DFT results

## AgCd [Pm-3m], +2.25% biaxial strain in the (001) plane, other dimensions held
r²SCAN results
average nearest-neighbor distance: 2.944 Å
minimum distance from Cd to its nearest neighbors: 2.944 Å
longest center-to-vertex distance in the Cd coordination polyhedron: 2.944 Å